O3SiZn [C2/m], uniaxial strain ∥ [010]: -2.25% by PW91 (remark: doubtful) -> hole conductivity effective mass (directional harmonic mean) 1.106 m0
NbS4W [P-6m2] by DFT-LDA -> formation energy -1.3 eV/atom